{"formula": "gas-phase DI channel e⁻ + CFBrI2 → 2e⁻ + CFBrI⁺ + I", "xc": "r²SCAN-D4//ωB97X-D3(BJ)", "thermochemical threshold energy at 0 K [eV]": 9.50}
{"formula": "gas-phase dissociative ionization e⁻ + SiF3(OEt) → SiF2(OEt) + F⁺ + 2 e⁻", "xc": "B2GP-PLYP-D3(BJ)//ωB97X-D3(BJ)", "remark": "not checked against measurements", "thermochemical threshold energy at 0 K [eV]": 24.34}
{"formula": "gas-phase dissociative electron attachment e⁻ + SiF2(OiPr) → SiF(OiPr)⁻ + F", "xc": "ωB97M-V//ωB97X-D3(BJ)", "remark": "not checked against measurements", "thermochemical threshold energy at 0 K [eV]": 4.40}
{"formula": "gas-phase electron-impact dissociative ionization WF5(OH) + e⁻ → F⁺ + WF4(OH) + 2e⁻", "xc": "r²SCAN-D4//ωB97X-D3(BJ)", "remark": "not checked against measurements", "thermochemical threshold energy at 0 K [eV]": 22.67}
{"formula": "gas-phase dissociative electron attachment e⁻ + GeCl(NMe2) → GeCl⁻ + NMe2", "xc": "CCSD(T)//ωB97X-D3(BJ)", "remark": "not checked against measurements", "thermochemical threshold energy at 0 K [eV]": 2.13}
{"formula": "gas-phase dissociative electron attachment e⁻ + SiCl3(NMe2) → SiCl3 + NMe2⁻", "xc": "CCSD(T)//ωB97X-D3(BJ)", "remark": "not checked against measurements", "thermochemical threshold energy at 0 K [eV]": 3.74}
{"formula": "gas-phase ion-pair formation e⁻ + AlCl2(dmae) → AlCl2⁻ + dmae⁺ (rearranged) + e⁻", "case": "dmae: 2-dimethylaminoethoxo", "xc": "B2GP-PLYP-D3(BJ)//ωB97X-D3(BJ)", "remark": "not checked against measurements", "thermochemical threshold energy at 0 K [eV]": 8.74}
{"formula": "electron-attachment-induced cleavage of vapor-phase CBr2 into neutral CBr and the atomic bromine anion", "xc": "B2GP-PLYP-D3(BJ)//ωB97X-D3(BJ)", "remark": "not checked against measurements", "thermochemical threshold energy at 0 K [eV]": -0.61}